First-principles data

| formula | case | functional | remark | O–Ti bond length, the shortest bond of the O atom [Å] | charge state of the O atom by Bader charge partitioning [e] |
|---|---|---|---|---|---|
| O_i in a TiN(111)/a-HfO₂/TiN(111) stack with 5.2 extra O atoms/nm² | interface 1, 2.5 Å on the electrode side, density per area 8.6×10¹³ cm⁻² | r2SCAN meta-GGA | one site in one model; only metastable here | 1.88 | -1.21 |
| O_N in the TiN(001)/a-SiO₂/TiN(001) stack with 1.7 excess O per nm² | at interface 1, in the electrode monolayer next to the oxide, with 5 Ti–defect bonds, 8.6×10¹³ cm⁻² | r2SCAN meta-GGA | one site in one model | 2.12 | -1.40 |
| interstitial O in a stack of orthorhombic Hf0.5Zr0.5O2 between TiN(111) electrodes | interface 1, 2.6 Å on the electrode side, density per area 6.3×10¹³ cm⁻² | r2SCAN meta-GGA | one site in one model; only metastable here | 1.9 | -1.19 |
| O on C's site in a stack of amorphous HfO2 between Ti3AlC(001) electrodes | 2.0 Å inside the electrode from interface 1, at a site bonded to 6 Ti, 7.2×10¹³ per cm² | r2SCAN meta-GGA | one site in one model | 2.06 | -1.54 |